crystal, space group, method, remark, largest atomic moment [μB], magnetisation [T], lead of parallel spins over the best other order [meV per magnetic atom]
orthorhombic GdSn₂₃O₄₇F, Amm2, r2SCAN, the magnetic order is undecided, 6.79, 0.09, 0.0
cubic Mg₂MoO₄, Fd-3m, r2SCAN+U, -, 1.03, 0.00, -1